[r2SCAN] Ba5Nb4O15 [P-3m1, trigonal] (remark: doubtful): directionally averaged hole effective mass (harmonic mean) = 2.015 m_e
[rSCAN] YGaN2 [P3m1, trigonal] (remark: doubtful): directionally averaged hole effective mass (harmonic mean) = 1.641 m_e
[SCAN] CaAl2Se4 [I422] (remark: doubtful): directionally averaged hole effective mass (harmonic mean) = 1.010 m_e
[optB88-vdW] LaTaN2O [Pmc2_1, orthorhombic] (remark: doubtful): directionally averaged hole effective mass (harmonic mean) = 1.539 m_e
[rSCAN] SrPbSn2O6 [I-42m]: directionally averaged hole effective mass (harmonic mean) = 1.399 m_e
[r2SCAN+rVV10] Sn2InSbTe5 [P2_1, monoclinic] (remark: doubtful: the k-points may have missed a band edge, or a crossing of bands): directionally averaged hole effective mass (harmonic mean) = 0.418 m_e
[PBEsol] Al4NP3 [R3m, rhombohedral]: directionally averaged hole effective mass (harmonic mean) = 0.352 m_e, modulus of rigidity (Hill average) = 44.14 GPa, polycrystalline Young's modulus (Hill) = 115.1 GPa, elastic stiffness constant C11 = 152.5 GPa, elastic stiffness constant C12 = 69.25 GPa
[TASK] BSi2As [I-42d, tetragonal]: directionally averaged hole effective mass (harmonic mean) = 0.244 m_e
[LDA] HfS2 [R-3m], sheet, 2 layers: directionally averaged hole effective mass (harmonic mean) = 0.238 m_e
[r2SCAN] Mg2Cd3STe4 [Imm2, orthorhombic]: directionally averaged hole effective mass (harmonic mean) = 0.490 m_e
[PBEsol] Sr5SnSe6 [C2/m, monoclinic] (remark: doubtful): directionally averaged hole effective mass (harmonic mean) = 2.235 m_e
[r2SCAN] KRb4AuO2Te [P4/mmm] (remark: doubtful): directionally averaged hole effective mass (harmonic mean) = 2.122 m_e